DFT results

At the r²SCAN level, melt-quenched amorphous Ta38Ti37Ni25 (remark: a learned potential made the glass) shows a harmonic heat capacity at 500 K of 0.241 kJ/(kg K) and a harmonic heat capacity at 600 K of 0.243 kJ/(kg K).